{"compound": "tetragonal palladium gallium antimonide (Pd₅GaSb)", "space_group": "No. 123", "method": "r2SCAN", "average Bader volume per Pd atom [Å3]": 16.9, "average Bader volume per Ga atom [Å3]": 12.2, "average Bader volume per Sb atom [Å3]": 18.8}
{"compound": "trigonal Ac₂AsH₂Cl", "space_group": "No. 164", "method": "r2SCAN", "average Bader volume per Ac atom [Å3]": 24.8, "average Bader volume per As atom [Å3]": 33.7, "average Bader volume per H atom [Å3]": 10.3, "average Bader volume per Cl atom [Å3]": 27.5}
{"compound": "monoclinic EuAg₃P₂S₈", "space_group": "No. 15", "method": "r2SCAN", "average Bader volume per Ag atom [Å3]": 20.1, "average Bader volume per Eu atom [Å3]": 18.3, "average Bader volume per P atom [Å3]": 10.2, "average Bader volume per S atom [Å3]": 27.4}
{"compound": "Ti2Ge", "space_group": "Pnma", "method": "r2SCAN", "average Bader volume per Ti atom [Å3]": 12.5, "average Bader volume per Ge atom [Å3]": 22.6}
{"compound": "rhombohedral potassium lithium strontium chloride (KLiSr₂Cl₆)", "space_group": "No. 146", "method": "r2SCAN+rVV10", "average Bader volume per K atom [Å3]": 20.4, "average Bader volume per Li atom [Å3]": 4.0, "average Bader volume per Sr atom [Å3]": 19.2, "average Bader volume per Cl atom [Å3]": 36.7}
{"compound": "rhombohedral RbSr₂IO₆", "space_group": "No. 148", "method": "r2SCAN", "average Bader volume per Rb atom [Å3]": 23.8, "average Bader volume per Sr atom [Å3]": 18.5, "average Bader volume per I atom [Å3]": 8.4, "average Bader volume per O atom [Å3]": 16.0}
{"compound": "Cs4PuF7", "space_group": "C2/m", "method": "r2SCAN+U", "average Bader volume per Cs atom [Å3]": 37.8, "average Bader volume per Pu atom [Å3]": 19.0, "average Bader volume per F atom [Å3]": 19.3}
{"compound": "orthorhombic Cu₂SiSe₃", "space_group": "No. 44", "method": "r2SCAN", "average Bader volume per Cu atom [Å3]": 14.9, "average Bader volume per Si atom [Å3]": 10.7, "average Bader volume per Se atom [Å3]": 27.9}
{"compound": "AgHg2GaTe4", "space_group": "I-42m", "method": "r2SCAN+rVV10", "average Bader volume per Ag atom [Å3]": 25.6, "average Bader volume per Hg atom [Å3]": 29.4, "average Bader volume per Ga atom [Å3]": 18.4, "average Bader volume per Te atom [Å3]": 39.1}
{"compound": "tetragonal Ta-Ni-Ga compound Ta₄NiGa", "space_group": "No. 124", "method": "r2SCAN", "average Bader volume per Ta atom [Å3]": 16.6, "average Bader volume per Ni atom [Å3]": 14.2, "average Bader volume per Ga atom [Å3]": 16.4}
{"compound": "CoIrS4", "space_group": "P21/c", "method": "r2SCAN", "average Bader volume per Co atom [Å3]": 10.2, "average Bader volume per Ir atom [Å3]": 15.3, "average Bader volume per S atom [Å3]": 16.1}
{"compound": "tetragonal sodium magnesium bismuth arsenide (Na₂Mg₂BiAs)", "space_group": "No. 99", "method": "r2SCAN+rVV10", "average Bader volume per Na atom [Å3]": 11.1, "average Bader volume per Mg atom [Å3]": 7.3, "average Bader volume per Bi atom [Å3]": 62.3, "average Bader volume per As atom [Å3]": 54.0}
{"compound": "tetragonal lanthanum magnesium iridium boride (La₂MgIr₅B₂)", "space_group": "No. 127", "method": "r2SCAN", "average Bader volume per La atom [Å3]": 17.1, "average Bader volume per Mg atom [Å3]": 5.7, "average Bader volume per Ir atom [Å3]": 20.9, "average Bader volume per B atom [Å3]": 7.0}
{"compound": "orthorhombic Ba-Sr-Ga compound BaSr₂Ga₂", "space_group": "No. 36", "method": "r2SCAN+rVV10", "average Bader volume per Ba atom [Å3]": 39.5, "average Bader volume per Sr atom [Å3]": 35.8, "average Bader volume per Ga atom [Å3]": 39.4}
{"compound": "monoclinic rubidium titanium bromide (Rb₃TiBr₇)", "space_group": "No. 8", "method": "r2SCAN+rVV10", "average Bader volume per Rb atom [Å3]": 29.4, "average Bader volume per Ti atom [Å3]": 9.2, "average Bader volume per Br atom [Å3]": 38.9}
{"compound": "orthorhombic Ba-Pt-Zn compound BaPtZn₃", "space_group": "No. 63", "method": "r2SCAN", "average Bader volume per Ba atom [Å3]": 29.1, "average Bader volume per Pt atom [Å3]": 25.1, "average Bader volume per Zn atom [Å3]": 19.0}